DFT results

With r2SCAN+rVV10, we obtain for Ba2Hg (space group I4/mmm) a flat-surface absorptance averaged over the solar spectrum of 42 %, a localized surface plasmon resonance quality factor −ε1/ε2 at 555 nm of 0.58, a reflectance (555 nm) of 54 %, a daylight transmittance at a film thickness of 10 nm of 46 %, a difference in reflectivity between polarization directions at a wavelength of 555 nm of 13 points and a median-to-maximum ratio of the plasma frequencies along the three principal axes of 1.
Calculations on Li2ZnGeO4 (space group Pc) with HSE06 hybrid DFT yield a calculated direct band gap of 5.12 eV.
With r2SCAN meta-GGA, we obtain for Hg₂GeS₄ (space group I-42m, no. 121) a calculated direct band gap of 1.46 eV.
With a calculation of effective masses (r2SCAN on HSE06's structure, without spin-orbit coupling), we obtain for Li8ZrO6 (space group R-3) a lowest hole effective mass in any crystal direction of 1.97 m₀, a mh* along the heaviest direction of 4.25 m₀, a VB1–VB2 splitting at the VBM of 0.05 eV, a minimum interband spacing to the next-higher band over near-edge electron states of 0.07 eV and a minimum VB1–VB2 splitting over states near the VBM of 0.00 eV.